First-principles data

## C3Hg2PbTi6 [No. 194]
r²SCAN results
atomic volume: 15.0 Å³ per atom

## BiMgRb [No. 129], start: r²SCAN
G₀W₀@r2SCAN results
minimum direct band gap Eg (G0W0 on r2SCAN): 1.27 eV
r2SCAN-based G0W0 direct–fundamental gap difference: 0.05 eV

## titanium(IV) nitride (100) surface [No. 221]
r²SCAN results
surface energy: 0.96 J m-2

## aluminium phosphate-31
r²SCAN results
magnetic moment: 0.00 μB per atom

## KCu6O8 [P42/nmc]
r²SCAN results
density ρ: 3.37 g/cm^3
ΔE vs. competing phases: 124 meV atom⁻¹
atomization energy per atom: 3.83 eV atom⁻¹
Fermi-level density of states: 0.23 per eV per atom

## La2MgO4 [No. 55]
HSE06 results
E_form: -3.12 eV atom⁻¹

## AgAl4O7 [C2/m]
PBEsol results
fractional area of the dominant set of symmetry-equivalent faces on the Wulff polyhedron: 68 %
elongation of the equilibrium crystal shape: 1.03

## As3Ge4Ir [No. 1]
r2SCAN+rVV10 results
E_form: -0.20 eV atom⁻¹

## FeNi23O30Zn6 [No. 8]
r2SCAN+U results
E_form: -1.31 eV atom⁻¹

## CaHf2N4Sc [No. 166]
r²SCAN results
E_form: -1.97 eV atom⁻¹

## Ga3SeTe2 (001) surface [No. 63]
r2SCAN+rVV10 results
surface energy: 0.12 J m-2

## AcInN2 [No. 62]
HSE06 results
E_form: -0.54 eV atom⁻¹